DFT results

compound	system	theory	remark	average distance from Al to its bonded neighbors [angstrom]	minimum bond length around Al [angstrom]	Al-site ECoN	max. Al displacement from ideal site [angstrom]	average distance from Mg to its bonded neighbors [angstrom]	minimum bond length around Mg [angstrom]
rock-salt MgO with 4 Al for Mg and 2 Mg vacancies in 16 formula units	lowest arrangement found, stress-free, space group C2/m	r2SCAN+rVV10	not checked against measurements	1.922	1.793	5.5	0.05	2.066	1.943